With HSE, we obtain for In_Sn in Sn2CrBaF8 (space group P-1) (site fraction 1/6) a calculated energy of the lowest unoccupied state relative to the highest occupied state of 1.696 eV, a net spin magnetization integrated over the cell of 11 Bohr magnetons and a largest on-site spin moment of 3.183 Bohr magnetons.

With r²SCAN, we obtain for In_Ti (next to 10 Pd and 4 Ti) in Pd5Ti3 (space group P4/mmm) (site fraction 1/12) a unit cell dimension a of 3.286 angstrom, a unit cell dimension c of 11.47 angstrom, an average bond length at the dopant site (14 nearest neighbors) of 2.959 angstrom and a lattice volume change on a per-atom basis of 0.867 %.

Calculations on an atomically thin sheet of ZnPS3 (space group R-3) (4 monolayers) with r2SCAN+rVV10 yield an ionisation energy of 6.3 eV.

With HSE, we obtain for the ordered CaZnSi0.5Ge0.5 (11-20) surface (space group P-6m2) (4.2 Å thin film) a conduction band minimum below the vacuum level of 3.0 eV.

With PET-OMat-S (machine-learned potential), we obtain for Zn substituting for Ga (site 2 of 5) in InGa5N5As (space group Cm) (1 in 15) a substitution energy of 0.4 eV.

With MACE-MPA-0 (machine-learned potential), we obtain for V_O (q = 0) (site 1 of 2) in AuScOSe (space group P2_1) (32-atom simulation cell, with respect to the elemental phases) a formation energy of 4.9 eV.

Calculations on an atomically thin sheet of magnesium molybdate (space group C2/c) (1 layer thick) with r2SCAN+D3(BJ) yield an ionisation energy of 8.4 eV.

Calculations on the Al3Ga8 (100) surface (space group C2/m) (12.8 Å thin film) with GGA-PBEsol yield an E_surf of 0.7 J/m^2.

Calculations on Pb_Ru in Ru2B3 (space group P6_3/mmc) (site fraction 1/16) with GGA-PBEsol yield a density of states within about 0.4 eV of the Fermi energy of 0.289 states/eV per atom.

With r²SCAN, we obtain for Bi_Zn in wurtzite zinc oxide (site fraction 1/24) a unit cell dimension a of 3.265 angstrom, a unit cell dimension c of 5.266 angstrom, an average bond length at the dopant site (4 nearest neighbors) of 2.232 angstrom and a lattice volume change on a per-atom basis of 2.928 %.

With HSE, we obtain for ordered GeSe0.25Te0.75 (space group Cm) a calculated largest E_g near the Fermi energy of 0.783 eV and a calculated energy of the lowest unoccupied state relative to the highest occupied state of 0.783 eV.

Calculations on ScIn4N5 (space group I4/m) with GGA-PBEsol (remark: doubtful) yield a relative permittivity ε_r (electronic contribution, averaged over directions) of 9.907 and a zero-frequency electronic refractive index (directional average) of 3.147.